DFT results

In2PAs, (11-20) slab, ~10 Å slab cut parallel to the {110} planes of the cubic parent structure by PBE => E_vac − EF 4.50 eV